Task: estimate the DFT-r2SCAN result for Na3Ba3AsSb2(10-10) in P-62m (14.4 Å film).
Answer: γ_surf 0.62 J/m²

Q: What does DFT-PBEsol give for K2UO4(001) in I4/mmm (19.8 Å film)?
A: The γ_surf is 0.21 J/m².